Simulation summary

Crystal & Symmetry & Method & Remark & Result \\
\hline
tetragonal SmPdSb$_{2}$ & P4/nmm & DFT (r2SCAN) & 4f moments left out & magnetic moment 0.00 μB/atom \\
cubic Ti$_{3}$SbH$_{3}$ & Pm$\bar{3}$n & DFT (r2SCAN) & - & calculated band gap 0.00 eV \\
SnNb2O6 & C2/c & hybrid DFT (HSE06) & - & formation energy -2.43 eV/atom \\
monoclinic K$_{4}$CuO$_{4}$ & C2/m & DFT (r2SCAN) & - & calculated least direct gap 0.56 eV \\